Simulation summary

According to LAK on r²SCAN geometries, an O atom (bonded to 2 In and 2 Ga; 3.83 Å from the defect) at an O vacancy (charge 0; the missing O was bonded to 1 In and 2 Ga; nearest metals Ga at 2.0 Å, In at 2.0 Å, Ga at 2.7 Å, Ga at 3.2 Å and In at 3.5 Å) in amorphous indium-gallium oxide (3:1 In:Ga) (remark: such values missed their lab check; a learned potential made the glass) has a ¹⁷O quadrupolar coupling constant C_Q of -1.93 MHz. At the r²SCAN+rVV10 level, tetragonal (P42/nmc) Hf₀.₅Zr₀.₅O₂ doped with 3.12 at.% Ti (cation basis) (relaxed lattice parameters and positions (zero stress), one Zr₁₆Hf₁₅TiO₆₄ SQS, no configurational averaging) shows a crystallographic density of 8.140 g/cm3 and an effective polar phonon frequency of 183 cm⁻¹. At the HISS level, carbon in an interstitial position in m-hafnia (net magnetization 0 μB (q = 0), 1 μB (q = -1), metastable geometry for q = -1) (remark: one charge is never the lowest (negative U); this method missed its lab check) shows an acceptor level (0/1−) above E_v of 5.03 eV and an acceptor level (0/1−) below E_c of 1.55 eV. At the HSE06 on r²SCAN geometries level, an H atom (neighbours Zn at 1.55 Å (which has 3 O), Zn at 1.74 Å (3 O); nearest O at 2.37 and 2.41 Å) at an O vacancy holding one H (charge -1; as H on metal; the missing O was bonded to 1 In and 3 Zn; nearest metals Zn at 1.5 Å, Zn at 2.0 Å, Zn at 2.1 Å, In at 2.1 Å and In at 3.5 Å) in amorphous indium-zinc oxide (1:3 In:Zn) (remark: such values missed their lab check, which had only other elements; a learned potential made the glass; it may ionize in a larger cell; metals trap two of the electrons, and in HSE06 such forms are almost never as stable as charge +1) shows a ²H quadrupole coupling constant C_Q of 0.066 MHz and a quadrupolar asymmetry parameter η_Q of 0.50. At the DFT-PBEsol level, Mn migration by the vacancy mechanism in fcc Ir (Fm-3m) (path: the lowest for long-range travel, on Ir's site, paired with a vacancy of Ir) (remark: a rival form or path lies close; this method missed its lab check) shows an energy barrier to migration with the cell volume changed hydrostatically by -1.5% of 2.540 eV, an energy barrier to migration with the cell volume changed hydrostatically by +1.5% of 2.387 eV, an E_m under [100] uniaxial stress at -1% strain (most favourable orientation) of 2.421 eV and an E_m under [100] uniaxial stress at +1% strain (most favourable orientation) of 2.320 eV. According to BEEF-vdW on rescaled rev-vdW-DF2 geometries, N_Si in ZrSi₂(021) (Si termination, depth 0.4 Å) (axes c < a < b, N relaxes off the site) (remark: the same calculation in rev-vdW-DF2 missed its lab check on pure metals) has an E_subst for N replacing Si, with μ(N) = E(NH₃, gas) − (3/2)E(H₂, gas) and μ(Si) = E(solid Si) per atom of 0.53 eV and a segregation energy relative to the equivalent site 5.3 Å below the surface (negative if this site is favored) of -2.50 eV. At the r²SCAN-D4/SMD//B3LYP-D4 with no outer waters and a literature proton hydration energy level, the ionization equilibrium C₇H₆N₂ ⇌ H⁺ + C₇H₅N₂⁻ (aqueous) (ligand, in any protonation state: benzimidazole) (remark: the same calculation in ωB97M-V/SMD missed its lab check; the method's mean absolute error on like measurements is 3.4 log units) shows an acidity constant pK_a at 25 °C of 16.5. According to DFT (LDA), bilayer α-In₂Se₃ with oppositely polarized layers (tetrahedral sides outward) sliding from AbBcA BaCcB into AbBcA CbAaC registry (under a normal load of 0.5 GPa, stacking sequence read from the bottom, uppercase = anion) (remark: not checked against measurements; a layer's own planes slip at some shifts, so it may keep its form only by symmetry; a change to the β form may be easier than sliding) has an activation energy for interlayer sliding of 31.33 meV per unit cell and an interlayer slip barrier per unit interface area of 2.282 meV Å⁻². At the DFT-HSE06 level, Cu on Si's site in zinc-blende SiGe (F-43m) (an ordered alloy, charge 0, spin 1/2, about Cs symmetry) (remark: not the lowest state that a search found; not HSE06's ground state; probably depends on the cell's size; a mean over unlike nuclei or directions; sensitive to the k-mesh) shows a total spin population on the Cu atoms of 0.16 electrons, a total spin population on the Ge atoms of 0.55 electrons and a total spin population on the Si atoms of 0.29 electrons. According to binary-encounter-Bethe (BEB) theory on Hartree-Fock orbitals with an ωB97M-V threshold, gaseous TiCl(NH2)3 (name: triamidochlorotitanium) (remark: not checked against measurements; Hartree-Fock's electronic state may differ from DFT's) has a k_iz (Maxwellian, T_e = 2 eV) of 3.1e-16 m³/s, a k_iz (Maxwellian, T_e = 3 eV) of 2.7e-15 m³/s, a k_iz (Maxwellian, T_e = 5 eV) of 1.8e-14 m³/s and a k_iz (Maxwellian, T_e = 10 eV) of 9.6e-14 m³/s. According to transition-state theory on optB88-vdW//r²SCAN+rVV10, the reaction [C4H10O3P]* + Ru(dmbd)(CO)3 → [C4H10O3P]Ru(dmbd)(CO)2* + CO (Ru(dmbd)(CO)3 = tricarbonyl(2,3-dimethylbutadiene)ruthenium) at a full inhibitor layer of butylphosphonic acid (bound by BuPO3H2 + OH* → PC4H10O3* + H2O; 3.4 per nm²) on amorphous SiO₂ with 4.1 OH/nm² (lateral cell area 1.45 nm², under 10 Pa of gas) (remark: not checked against measurements; an unconfirmed saddle; one patch of a glass that a learned potential made; the slab has a lower form; with estimated vibrations) has a log10 of the net turnover frequency in s⁻¹ at 150 °C, neglecting competing reactions of -8.1, a log10 of the net turnover frequency in s⁻¹ at 250 °C, neglecting competing reactions of -6.8 and a log10 of the net turnover frequency in s⁻¹ at 350 °C, neglecting competing reactions of -5.8. According to HSE06+D3(BJ)//r²SCAN+rVV10, a 4-atom silver cluster supported on the bare (101̄0) surface of wurtzite ZnO (without surface reaction) (remark: the same calculation in r2SCAN+rVV10 missed its lab check) has an energy of the heaped or upright form less the flat-lying form of 0.47 eV.